Calculated properties

Calculations on TiNb3Mn4 [P4/mmm] with DFT (r2SCAN) yield a σ_abs/V for a small spherical nanoparticle in water at λ = 400–700 nm of 6.8 μm²/μm³ and a σ_abs/V for a small spherical nanoparticle in water at λ = 700–1350 nm of 2.7 μm²/μm³.
With DFT (r2SCAN), we obtain for Rh3IrZn4 [P4/mmm] a σ_abs/V for a small spherical nanoparticle in water at λ = 400–700 nm of 21 μm²/μm³ and a σ_abs/V for a small spherical nanoparticle in water at λ = 700–1350 nm of 6.2 μm²/μm³.